Simulation summary

4H-SiC (P63mc), Pt on C's site, 4H polytype, quasi-cubic (k) C site, neutral, averaged over directions by HSE06 (partly with r2SCAN force constants) + T-matrix and Boltzmann transport (remark: the same calculation in r2SCAN missed its lab check; rough, as it's largely extrapolated to long waves; from a small supercell, whose images affect the defect strongly) -> κ$_{L}$ at 300 K with 1 × 10²¹ defects/cm³ 30.9 W/(m K)
substrate-free HfO$_{2}$ film 6 cation layers thick, cut parallel to the (101) plane of the tetragonal P42/nmc crystal, indices referred to a 3.6 × 3.6 × 5.2 Å cell, clean surfaces, 2 Sm substituting for Hf and 1 O vacancy per 45 Å² surface cell, dopants in the second cation layer from the surface by one-shot HSE06 on r2SCAN+rVV10 orbitals and geometries (remark: the same calculation in r2SCAN+rVV10 missed its lab check; the doped film is only metastable; the doped film is only metastable with the dopants in the middle) -> segregation energy from the film's middle (negative if favorable) -0.513 eV per Sm
aqueous reaction C8H24O4Si4 (SMILES C[Si]1(C)O[Si](C)(C)O[Si](C)(C)O[Si](C)(C)O1) + H2O → Si(OH)(CH3)2(OSi(CH3)2(OSi(CH3)2(OSi(OH)(CH3)2))), 1 mol dm⁻³ in pure water, undissociated forms, no explicit solvent by ωB97M-V/SMD//B3LYP-D4 (remark: checked against only a few measurements) -> free-energy change ΔG from reactants to products at 25 °C 30.9 kJ mol⁻¹, ΔE$_{rxn}$ (electronic) -1.2 kJ mol⁻¹
amorphous In-Ga-Zn oxide (In:Ga:Zn = 1:1:4), O atom (bonded to 1 In, 1 Ga and 1 Zn at 1.81 to 2.34 Å), defect-free, quenched sample 4 by r2SCAN with semicore states (remark: such values missed their lab check; a learned potential made the glass) -> ¹⁷O quadrupole coupling constant (C_Q) 4.78 MHz
the reaction Mo(NH2)* → Mo* + NH2* on Mo/N-terminated β-Mo2N(001) by rev-vdW-DF2 (remark: this method missed its lab check) -> intrinsic activation energy of the surface step, from the adsorbed reactant 0.76 eV
orthorhombic Pca2_1 HfO$_{2}$ with Al and Ti on 12.5% and 6.25% of the cation sites and compensating V_O on 3.12% of the O sites, zero external stress, single Hf$_{26}$Al$_{4}$Ti$_{2}$O$_{62}$ SQS cell, concerted ferroelectric switching by O migration across the cation layers via Pbcm by r²SCAN (remark: not checked against measurements; the polar phase is strongly distorted) -> switching barrier E$_{b}$ 183.3 meV per formula unit, reaction energy of polarization switching, E$_{final}$ − E$_{initial}$, without dopant rearrangement 32.9 meV per formula unit, P$_{s}$ along c (ΔP/2) 89.0 μC/cm2
isolated Ne⁰–Zr⁰ atom pair, interaction energy as a fraction of the bare internuclear repulsion, lowest state identified by scalar-relativistic r2SCAN (remark: not checked against measurements; r2SCAN's free Zr atom has a configuration that isn't the lowest in CCSD(T)) -> interatomic screening function at 2.4 Å separation 8.12e-05, interatomic screening function at 2.6 Å separation 3.87e-05, interatomic screening function at 2.8 Å separation 1.74e-05
reduced-density amorphous InGaZnO$_{4}$ (ρ = 5.53 g cm⁻³), O atom (bonded to 1 In, 1 Ga and 2 Zn; 3.31 Å from the defect) at an O vacancy holding two H (charge 0; as two H on metals; the missing O was bonded to 3 In and 1 Ga; nearest metals Ga at 1.9 Å, In at 2.3 Å, In at 2.4 Å, In at 2.8 Å and In at 3.6 Å) by r²SCAN (remark: not checked against measurements; a learned potential made the glass; includes a lasting rearrangement of the glass; with the core hole its sign may differ) -> O 1s binding energy shift without final-state effects, relative to the O average in the defect-free film -0.04 eV, O 1s binding energy shift in the initial-state approximation, relative to the same atom without the defect 0.09 eV
a single Ag adatom on bare InP(110), unreacted with the surface by GGA-PBEsol (remark: the same calculation in r2SCAN+rVV10 missed its lab check) -> single-atom adsorption strength relative to the gas-phase atom (higher = more strongly bound) 1.95 eV
(Y, H) co-doped rutile TiO$_{2}$ (1 Ti-site Y and 1 interstitial H in 16 f.u.), configuration: lowest energy found, geometry: stress-free, space group: P1, axes: ideal rutile with a ≤ b, single domain, 0 K, fixed strain by r2SCAN+rVV10 with PBEsol's Born charges and ε∞ (remark: this method missed its lab check; the rutile cell can't hold a distortion that may lower it; the cell is polar, so this may be a frozen ferroelectric's response; undoped rutile TiO2 comes out much too soft) -> smallest eigenvalue of the static dielectric tensor 171, intermediate principal value of the static permittivity tensor 231, static relative permittivity ε$_{r}$ (maximum principal value) 287
O_i in a-In-Ga-Zn-O (In:Ga:Zn = 5:1:6), at a site where it rests at charge 0 as a peroxide ion, with O bonded to Zn at 1.97 Å, Zn at 1.99 Å, and O bonded to In at 2.15 Å, In at 2.24 Å, Fermi level at the conduction band minimum, against ½O2 by DD-PBE0 (remark: a learned potential made the glass; not checked against measurements, and a related check on crystals missed; a single hole may be bound too weakly; one site in one model) -> E$_{form}$, charge state -1 0.58 eV
O interstitial near the amorphous HfO$_{2}$/amorphous In$_{3}$GaZn$_{2}$O$_{8}$ interface, 1.8 Å into the amorphous In3GaZn2O8 from interface 1, bonded to 1 Hf + 1 O at charge +2, bonded to 1 Hf + 2 Zn at charge -2 by HSE (remark: one site in one model; a metastable level; the glass itself may hold the carrier; its depth differs with its charge; this method missed its lab check; includes rebonding) -> unrelaxed trap level (+1 → 0, initial-state geometry) above the valence band top of amorphous In$_{3}$GaZn$_{2}$O$_{8}$ 2.77 eV, Franck-Condon relaxation energy in charge state 0 after the vertical transition from +1 2.28 eV, mass-weighted structural difference between the equilibrium geometries in charge states +1 and 0 13.2 amu^½ Å
gas-phase reaction S(NEt2)2 → SH(NEt2) + EtN=CHMe by transition-state theory on ωB97M-V//PBE0-D3(BJ) (remark: not checked against measurements; unsure, as CCSD(T) disagrees) -> log10 of the first-order rate coefficient at the high-pressure limit, in s⁻¹, at 200 °C -12.6, log10 of the first-order rate coefficient at the high-pressure limit, in s⁻¹, at 300 °C -8.1, log10 of the first-order rate coefficient at the high-pressure limit, in s⁻¹, at 400 °C -4.9
amorphous 5:1:3 indium-gallium-zinc oxide, O atom (bonded to 3 In; 2.64 Å from the defect) at interstitial H (charge -1; as H on metal; nearest metals In at 1.8 Å, In at 2.1 Å, Zn at 2.3 Å, In at 3.2 Å and In at 3.3 Å) by LAK on r2SCAN geometries (remark: such values missed their lab check; a learned potential made the glass; usually not the lowest form at this charge; includes a lasting rearrangement of the glass) -> ¹⁷O quadrupole coupling constant (C_Q) 4.17 MHz
boron subphosphide (R$\bar{3}$m) by optB88-vdW//rev-vdW-DF2 (remark: on a k-mesh that can miss the band edges) -> calculated bandgap energy 2.6 eV [measured: band gap = 3.4 eV (rhombohedral, 298 K, indirect)]
SiCl$_{3}$CH$_{3}$* dissociation into CH$_{3}$* and SiCl$_{3}$* on Cu(111) by RPBE//rev-vdW-DF2 (remark: a lower path, on which other bonds change too, may exist; only an estimate, as no saddle converged; further bonds break past the saddle; the reactant is unbound in this method, so this means little) -> intrinsic activation energy of the surface step, from the adsorbed reactant 2.41 eV
gas-phase ion-pair formation e⁻ + Cu(OiPr) → Cu⁻ + OiPr⁺ (rearranged) + e⁻ by ωB97M-V//ωB97X-D3(BJ) (remark: not checked against measurements) -> minimum energy thermochemically required for the reaction at 0 K 7.10 eV
the transition state of the gas-phase addition WOCl4 + H2O → W(OH)2Cl4, singlet path by ωB97X-D3(BJ) -> length of the breaking H–O bond 1.27 Å, MBO(H–O) for the breaking bond 0.37, forming W–O bond length 2.07 Å, BO_Mayer(W–O) of the forming bond 0.73, forming H–O bond length 1.18 Å, BO_Mayer(H–O) of the forming bond 0.51
carbon (Fd$\bar{3}$m), B_C at the (111) CTB, q = 0, including its carrier, as in heavily doped material by r²SCAN (remark: not checked against measurements) -> segregation energy at the site closest to the fault plane (negative = bound) -0.111 eV
substrate-free Hf$_{0.5}$Zr$_{0.5}$O$_{2}$ film 5 cation layers thick, cut parallel to the (101) plane of the tetragonal P42/nmc crystal, uncapped, strained +1.5% along both in-plane axes, Hf and Zr each occupying every other cation plane, face indexed on a 3.6 × 3.6 × 5.2 Å lattice by r2SCAN+rVV10 (remark: not checked against measurements) -> σ$_{xx}$ of the identically strained bulk (x ∥ 7.27 Å in-plane lattice vector, tensile > 0) 4.42 GPa, in-plane stress perpendicular to the 7.27 Å cell edge in the bulk crystal at the same strain (tensile positive) 2.15 GPa, magnitude of σ$_{xy}$ in the identically strained bulk (x along the 7.27 Å cell edge, y in-plane) 0.01 GPa
H$_{2}$ (one molecule) on hexagonal bilayer SiO$_{2}$ (free-standing, no defects), translocation transition state by HSE06-D3(BJ) on r2SCAN+rVV10 geometries -> calculated E$_{gap}$(Γ) for a sheet supercell of 84 atoms 7.38 eV
clean Ru(0001) surface, tris(dimethylamino)silane adsorbed, at a gas pressure of 10 Pa, in a 1.01 nm² simulation cell by transition-state theory on r2SCAN+rVV10 -> log10 of the equilibrium fractional coverage by the intact molecule at 250 °C, ignoring reactions 0.0
SiBr$_{2}$N(CH$_{3}$)$_{2}$ on Si-terminated C54-TiSi$_{2}$(111) by rev-vdW-DF2 -> minimum adsorbate–surface N–Si distance 1.99 Å, minimum adsorbate–surface Si–Ti distance 2.55 Å, shortest Si_ads–Si_surf distance 2.77 Å, longest C-N bond length in the adsorbate 1.49 Å, intra-adsorbate N–Si bond length 1.93 Å, longest Si-Br bond length in the adsorbate 2.31 Å
t-zirconium oxide, chlorine substitutional on oxygen (Cl$_{\mathrm{O}}$), μ$_{i}$ = μ$_{i}$(pure element) for every species by HSE (remark: not checked against measurements) -> midgap formation energy 3.68 eV, thermodynamically stable charge state at E$_{F}$ = E$_{VBM}$ + E$_{g}$/2 1 e, charge-state +1 formation energy (E$_{F}$ at the VB maximum) 0.81 eV, charge-state -1 formation energy (E$_{F}$ at the VB maximum) 11.19 eV
bare amorphous Al2O3, ligand transfer O* + NbF5 → O-NbF4* + F*, which hands F to a top Al atom (originally bonded to 3 O), 1.11 nm² cell by r2SCAN+rVV10 (remark: one patch of a glass that a learned potential made) -> zero-point vibrational energy correction to the TS energy, with separated reactants as the zero of energy 0.03 eV, zero-point contribution to the reaction energy, referenced to the separated reactants and taken to the product 0.04 eV
one N atom replacing one O atom in amorphous In-Ga-Zn oxide (In:Ga:Zn atomic ratio 2:1:1), Fermi level at the conduction band edge, reference states ½N$_{2}$ and ½O$_{2}$, oxygen site with original nearest neighbors Zn (1.94 Å) and In (2.12, 2.14, 2.19 Å) by HISS (remark: a learned potential made the glass; not checked against measurements, and a related check on crystals missed; one site in one model) -> E$_{form}$, charge state +1 6.28 eV, E$_{form}$, charge state -1 3.70 eV
(010)-oriented monoclinic HfO$_{2}$ between two (001)-oriented TiN electrodes, Hf atom (bonded to 6 O at 1.96 to 2.25 Å and 1 N at 2.88 Å; 2.8 Å from the defect's centre; 2.8 Å into the monoclinic HfO2(010) from the electrode's outer plane) at an O vacancy (2.0 Å into the monoclinic HfO2(010) from the electrode's outer plane) in a stack by PBEsol ΔSCF on r2SCAN geometries (remark: atoms' shifts narrowly missed their lab check; one small model of the interface; the stack has a lower, rebuilt form; the oxide's binding energies are probably too high) -> Hf 4f binding energy relative to gas-phase HfF$_{4}$ (solid referenced to the Fermi level, gas to the vacuum level) -8.62 eV
Al_Ni defect 3.3 Å beneath the Ni/Si-terminated (010) surface of NiSi, lattice parameters b < a < c by r2SCAN+rVV10 on rescaled rev-vdW-DF2 geometries (remark: the same calculation in rev-vdW-DF2 missed its lab check on pure metals) -> E$_{sub}$ (Al from Al(s), Ni to FM Ni(s)) 2.03 eV, solute segregation energy (zero at the corresponding site 5.0 Å deep, negative where this site is more stable) -0.08 eV
gas-phase dissociation Co(CO)(NO)(CNMe)⁺ → Co(CO)(CNMe)⁺ + NO, CNMe: methyl isocyanide by ωB97M-V//ωB97X-D3(BJ) (remark: not checked against measurements; spin-contaminated) -> E$_{diss}$ at 0 K 0.78 eV
bare Co(0001), reaction [C2H5O]* + HfCl4 → Cl* + [C2H5O]HfCl3 at a full inhibitor layer of ethanol (bound by EtOH → C2H5O* + ½ H2; 5.4 per nm²), 1.47 nm² cell, gas at 10 Pa by transition-state theory on r2SCAN+rVV10 (remark: not checked against measurements; a lower path may exist; from a constrained structure, not a true saddle; the top may be a constrained point on the way into the layer; with estimated vibrations) -> Arrhenius activation energy of the surface reaction starting from the adsorbed state at 250 °C 0.88 eV, log10 of the pre-exponential factor for the reaction from the adsorbed state in s⁻¹ at 250 °C 13.2, base-10 logarithm of the unimolecular rate constant from the adsorbed state in s⁻¹ at 250 °C 4.8, log10 k$_{r}$ (reverse reaction, k$_{r}$ in s⁻¹) at 250 °C -1.6, log10 of the reactive uptake coefficient at 250 °C -9.1
rocksalt Al$_{0.67}$Sc$_{0.33}$N co-doped with 2.08% Ti on the cation sublattice and 2.08% C on the anion sublattice, fully relaxed Al$_{31}$Sc$_{16}$TiCN$_{47}$ supercell, one special quasi-random structure by GGA-PBEsol (remark: not checked against measurements) -> a 4.218 Å
borophosphosilicate glass (BPSG) with 3 B and 2 P atoms per 14 Si atoms (Si$_{28}$B$_{6}$P$_{4}$O$_{75}$ cell), reaction B-O + NH3 → B-NH2 + H-O of one molecule with one B-O bond, for one 1.37 Å B–O bond chosen for a low-energy transition state, attacked B bonded to 3 O, leaving O bonded to 1 B and 1 Si with a bond angle of 144° by PBE0-D3(BJ) on r2SCAN+rVV10 geometries (remark: not checked against measurements; the glass is a bond-switching model) -> encounter complex energy relative to the infinitely separated molecule and glass -0.52 eV